1. α-cristobalite-like carbon dioxide: HSE06 calculated minimum direct band gap 9.143 eV
2. ZrSe3 (zirconium triselenide) (space group P21/m, monoclinic), +3% (001) biaxial strain, out-of-plane dimension fixed: HSE03+SOC calculated minimum direct band gap 1.341 eV
3. HfNV2 (space group P4/nmm, tetragonal), lattice fixed to that of HfTa2N: PBEsol+DMFT calculated band gap 0.00 eV
4. InNiZr2 (space group P4/mmm, tetragonal): PET-OMat-S (machine-learned potential) E_form -0.32 eV per atom
5. ClHIn (space group I4/mmm, tetragonal), pressure: 6 GPa: r2SCAN lowest zone-center optical phonon frequency (negative if imaginary) 38.55 cm⁻¹
6. HfSi (hafnium monosilicide) (space group P63/mmc, hexagonal): r2SCAN+rVV10 (remark: doubtful: it includes the strain energy of another functional's geometry) total energy with respect to the Pnma structure 692.8 meV/atom
7. RuRh2Pt (space group P4/mmm): PBEsol E_form -0.04 eV per atom
8. CoNbSi2Ti (space group I-4m2, tetragonal): TM DOS within ~0.2 eV of E_F 0.732 states/eV per atom, spin polarisation near the Fermi level 7.47 %, largest single-site spin moment (m_max) 1.254 μB
9. CsF6Rb2Rh (space group R-3, rhombohedral): PBEsol static ε_r 6.0
10. CoInMnNi (space group F-43m, cubic): PBEsol (remark: without LO-TO splitting) top zone-centre optical mode 244 cm⁻¹
11. Pd2SO (space group Fmmm): PET-OMAD-S (machine-learned potential) volume 15.1 Å^3/atom
12. ZrGa2Ge (space group P4/mmm): PET-MAD-S 1.6 (machine-learned potential) (remark: doubtful: it relaxed to a cell whose proportions differ from the given one's by over 8%) lowest zone-center optical phonon frequency (negative if imaginary) -110.9 cm⁻¹